1. KMgP in P4/nmm, biaxial ε∥ = -4.5%, (110) plane: DFT (PBEsol) energy relative to the unstrained cell 27.27 meV/atom, mean in-plane stress, positive in tension -4.346 GPa
2. ordered W0.75Mo0.25S2 in Imm2, -4.5% [100] uniaxial strain: DFT (LDA) energy relative to the unstrained cell 30.19 meV/atom, uniaxial stress, positive in tension -13.31 GPa